r²SCAN on HSE06 geometries run on α-Al2O3 (space group R-3c), Zr on Al's site next to interstitial H, charge -1, spin 1/2, about C1 symmetry, nucleus: H with 1 Al at 1.68 Å and 1 Zr at 1.77 Å, part of the defect, 1.77 Å from the atom with the most spin finished: isotropic ¹H HFCC a_iso = -20.8 MHz, ¹H anisotropic hyperfine constant b (A∥ = a + 2b) = 7.15 MHz, net spin within the atom's Voronoi cell = 0.052 electrons
PBEsol on HSE06 geometries run on HfSiO4 (space group I41/amd), La on Hf's site next to interstitial H, charge +2, spin 1, about C1 symmetry, nucleus: H with 1 O at 0.99 Å and 1 La at 2.65 Å, part of the defect, 6.68 Å from the atom with the most spin (remark: the defect's images may have set the spin's place) finished: isotropic ¹H HFCC a_iso = -0.06 MHz, ¹H anisotropic hyperfine constant b (A∥ = a + 2b) = 0.17 MHz, net spin within the atom's Voronoi cell = 0.000 electrons
r²SCAN on HSE06 geometries run on monoclinic ZrO2 (space group No. 14), defect pair of the hydrogen interstitial and substitutional niobium on the zirconium site, charge -1, spin 1/2, about C1 symmetry, nucleus: H with 1 Nb at 1.77 Å and 1 Zr at 2.25 Å, part of the defect, 1.77 Å from the atom with the most spin finished: isotropic ¹H HFCC a_iso = -44.1 MHz, ¹H anisotropic hyperfine constant b (A∥ = a + 2b) = 8.53 MHz, net spin within the atom's Voronoi cell = -0.006 electrons
r²SCAN on HSE06 geometries run on antiferrodistortive SrTiO3, defect pair of the hydrogen interstitial and substitutional magnesium on the titanium site, charge 0, spin 1/2, about C1 symmetry, nucleus: H with 1 O at 0.97 Å, 1 Mg at 2.00 Å and 2 Sr at 2.43 to 2.44 Å, part of the defect, 2.69 Å from the atom with the most spin (remark: this charge is never the stable one; some of the distortion may be the host's own) finished: isotropic ¹H HFCC a_iso = 0.14 MHz, ¹H anisotropic hyperfine constant b (A∥ = a + 2b) = 2.26 MHz, net spin within the atom's Voronoi cell = -0.001 electrons
PBEsol on HSE06 geometries run on bixbyite In2O3 (space group No. 206), defect pair of the hydrogen interstitial and the fluorine interstitial, charge +1, spin 1/2, about C1 symmetry, nucleus: H with 1 O at 0.98 Å, part of the defect, 7.64 Å from the atom with the most spin (remark: the defect's images may have set the spin's place) finished: isotropic ¹H HFCC a_iso = -0.03 MHz, ¹H anisotropic hyperfine constant b (A∥ = a + 2b) = 0.39 MHz, net spin within the atom's Voronoi cell = 0.000 electrons
HSE06 run on rutile SnO2 (space group No. 136), defect pair of the hydrogen interstitial and substitutional gallium on the tin site, charge +1, spin 1/2, about C1 symmetry, nucleus: H with 1 O at 0.98 Å, part of the defect, 2.45 Å from the atom with the most spin finished: isotropic ¹H HFCC a_iso = 0.23 MHz, ¹H anisotropic hyperfine constant b (A∥ = a + 2b) = 4.86 MHz, net spin within the atom's Voronoi cell = 0.002 electrons
HSE06 run on β-Ga2O3 (space group C2/m), Ca on Ga's site next to interstitial H, charge +1, spin 1/2, on the Ga site with 6 O at a mean 2.00 Å, about C1 symmetry, nucleus: H with 1 O at 1.00 Å, part of the defect, 4.24 Å from the atom with the most spin finished: isotropic ¹H HFCC a_iso = 0.00 MHz, ¹H anisotropic hyperfine constant b (A∥ = a + 2b) = 0.88 MHz, net spin within the atom's Voronoi cell = 0.000 electrons
HSE06 run on wurtzite AlN (space group P63mc), Ge on Al's site next to interstitial H, charge +1, spin 1/2, about Cs symmetry, nucleus: H with 3 Al at 1.93 to 1.99 Å and 3 N at 2.10 to 2.16 Å, part of the defect and with the most spin (remark: this charge is never the stable one) finished: isotropic ¹H HFCC a_iso = 1171 MHz, ¹H anisotropic hyperfine constant b (A∥ = a + 2b) = -0.81 MHz, net spin within the atom's Voronoi cell = 0.546 electrons, Ns↑ − Ns↓ in the atom's PAW sphere = 0.306 electrons, p-orbital spin population in the atom's PAW sphere = 0.001 electrons
HSE06 run on wurtzite GaN (space group No. 186), defect pair of the hydrogen interstitial and substitutional lithium on the gallium site, charge +1, spin 1, about Cs symmetry, nucleus: H with 1 N at 1.02 Å, part of the defect, 2.79 Å from the atom with the most spin finished: isotropic ¹H HFCC a_iso = 0.69 MHz, ¹H anisotropic hyperfine constant b (A∥ = a + 2b) = 1.59 MHz, net spin within the atom's Voronoi cell = 0.006 electrons
HSE06 run on B1 MgO, defect pair of the hydrogen interstitial and substitutional fluorine on the oxygen site, charge +1, spin 1/2, about C3v symmetry, nucleus: H with 4 Mg at 1.89 to 2.00 Å, 3 O at 1.92 to 1.93 Å and 1 F at 1.98 Å, part of the defect and with the most spin (remark: this charge is never the stable one) finished: isotropic ¹H HFCC a_iso = 1140 MHz, ¹H anisotropic hyperfine constant b (A∥ = a + 2b) = 0.74 MHz, net spin within the atom's Voronoi cell = 0.510 electrons, Ns↑ − Ns↓ in the atom's PAW sphere = 0.294 electrons, p-orbital spin population in the atom's PAW sphere = 0.001 electrons